When a (111)-oriented surface of Al<sub>2</sub>PtLi (Fm-3m) is calculated with DFT (r2SCAN), the vacuum work function is 3.34 eV.
We ran DFT (r2SCAN) on a (100)-oriented surface of AuBe5-type Ni<sub>5</sub>Hf and found that its vacuum work function is 4.72 eV.
When a (031)-oriented surface of IrY<sub>3</sub> (Pnma) is calculated with DFT (r2SCAN), the vacuum work function is 3.21 eV.
We ran DFT (r2SCAN) on a (101)-oriented surface of AlAu (Pnma) and found that its vacuum work function is 4.79 eV.
We ran DFT (r2SCAN) on a (211)-oriented surface of Cu<sub>2</sub>Sc (I4/mmm) and found that its vacuum work function is 3.44 eV.
When the (101) surface of Ti2NbSi (P42/n) is calculated with DFT (PBEsol), the vacuum work function is 3.96 eV.
We ran DFT (r2SCAN) on a (111)-oriented surface of V<sub>3</sub>Ta<sub>2</sub>B<sub>6</sub> (Cmmm) and found that its vacuum work function is 4.44 eV.
When a (123)-oriented surface of FeMo<sub>6</sub>Ta<sub>5</sub> (Immm) is calculated with DFT (r2SCAN), the vacuum work function is 4.61 eV.
When a (111)-oriented surface of PbMnRh<sub>2</sub> (Fm-3m) is calculated with DFT (r2SCAN), the vacuum work function is 3.95 eV.
When the (01-2) surface of MnFe4Ga (P-1) is calculated with DFT (r2SCAN), the vacuum work function is 3.96 eV.
When the (201) surface of DyNiGe (Pnma) (no spin) is calculated with DFT (r2SCAN), the vacuum work function is 3.45 eV.
We ran DFT (r2SCAN) on a (100)-oriented surface of HoAs (Fm-3m) and found that its vacuum work function is 4.05 eV.
When the (11-20) surface of TbMg2 (P63/mmc) is calculated with DFT (r2SCAN), the vacuum work function is 3.64 eV.
We ran DFT (r2SCAN) on a (201)-oriented surface of CoLa<sub>3</sub>Si<sub>2</sub> (Pnma) and found that its vacuum work function is 2.88 eV.
When a (101)-oriented surface of In<sub>6</sub>Ba (P4/nbm) is calculated with DFT (r2SCAN), the vacuum work function is 3.59 eV.
We ran DFT (r2SCAN) on a (110)-oriented surface of Mo<sub>3</sub>ZrB<sub>2</sub>C<sub>2</sub> (Amm2) and found that its vacuum work function is 4.08 eV.